compound & symmetry & system & functional & δ$_{IS}$ (Ru, rel. to Ru metal) [mm/s] & quadrupole coupling eQV_zz at the Ru site [mm/s] & ruthenium electric field gradient (V$_{zz}$) [×10²¹ V/m²] & asymmetry parameter η of the Ru EFG tensor \\
\hline
KRuF$_{6}$ & R$\bar{3}$m, rhombohedral & 99Ru Mössbauer spectrum & DFT (r2SCAN) & 0.09 & -0.05 & -0.67 & 0.00 \\
RuIr$_{5}$ & Cmmm, orthorhombic & 99Ru Mössbauer spectrum & DFT (r2SCAN) & -0.19 & -0.05 & -0.70 & 0.36 \\